First-principles data

amorphous InGaZnO4 with a low mass density of 5.24 g cm⁻³, Ga atom (neighbours O at 1.80, 1.84, 1.85 and 1.86 Å; nearest metal In at 2.97 Å; 4.5 Å from the defect) at an O vacancy holding one H (charge 0; as H on metal; the missing O was bonded to 2 Ga and 1 Zn; nearest metals Zn at 1.6 Å, Ga at 1.9 Å, Ga at 2.7 Å, Zn at 2.8 Å and Zn at 3.6 Å); DFT-r2SCAN (remark: a learned potential made the glass; this form is never the stable one in HSE06); s-orbital spin population in the atom's PAW sphere: 0.003 electrons; p-orbital spin population in the atom's PAW sphere: 0.003 electrons; d component of the site-projected spin magnetisation (PAW sphere): 0.001 electrons
amorphous 2:3:1 indium-gallium-zinc oxide, In atom (neighbours O at 2.10, 2.10, 2.13 and 2.17 Å; nearest metal In at 3.25 Å; 2.25 Å from the defect) with the most spin in its sphere at an O vacancy holding one H (charge 0; as H on metal; the missing O was bonded to 2 In and 2 Ga; nearest metals Ga at 2.0 Å, In at 2.1 Å, Ga at 2.2 Å, In at 2.2 Å and Zn at 3.4 Å); DFT-r2SCAN (remark: a learned potential made the glass; it may ionize in a larger cell; this form is never the stable one in HSE06); s-orbital spin population in the atom's PAW sphere: 0.119 electrons; p-orbital spin population in the atom's PAW sphere: 0.067 electrons; d component of the site-projected spin magnetisation (PAW sphere): 0.005 electrons